formula	space group	case	functional	remark	result
HgSc4Sb4S	R3m	-	DFT (LDA)	doubtful: it includes the strain energy of another functional's geometry	ΔH_f -0.39 eV atom⁻¹
magnesium boron nitride	P4/mmm	-	DFT-PBEsol	-	isotropic shear modulus μ (Hill approximation) 50.69 GPa; E_Hill 133.2 GPa; elastic stiffness constant C11 277.4 GPa; elastic stiffness constant C12 21.69 GPa; elastic stiffness constant C13 51.54 GPa
Sc2PdCu2	I4/mmm	-	DFT-r2SCAN	-	D(E) averaged from about 0.2 eV below to about 0.2 eV above E_F 0.426 states/eV per atom
B2NP	P-4m2	+3% biaxial strain in the (110) plane	DFT-r2SCAN	-	energy relative to the unstrained structure 25.43 meV/atom; average in-plane stress (σ_xx + σ_yy)/2 (tensile > 0) 15.36 GPa
LiNbIrGa	F-43m	-	BEEF-vdW	-	CBM effective mass 0.30 m_0
PbLaO2F	P21/m	-	DFT-PBEsol	-	static dielectric constant κ 13.1
ordered In0.5Ga0.5S	P21/m	ε_biax = +1.6% in the (010) plane	DFT-HSE06	-	mean atomic volume 30.0 Å^3/atom
LaMoN3	Pmc21	-0.8% uniaxial strain along [010]	DFT-r2SCAN	-	lattice parameter a 3.914 Å; unit cell dimension b 5.709 Å; unit cell dimension c 5.948 Å; mass per unit volume 6.918 g/cm3; nearest-neighbor distance averaged over all atoms 1.982 Å; smallest first-neighbour distance of molybdenum 1.799 Å